Crystal & Space group & Case & Functional & Remark & Result \\
\hline
BaTeS3 & Pnma & S vacancy, site 8d at 0.12 0.51 0.84 & DFT-HSE06 & further charges may be stable & (0/2+) defect level above the top of the valence band 0.90 eV; (0/2+) defect level below the bottom of the conduction band 1.78 eV \\
Ni2Pt3Zn(100) surface & P4/mmm & terminated by half a plane of Pt, with Ni2Zn beneath & DFT-r2SCAN & - & surface energy per unit area 1.99 J/m2 \\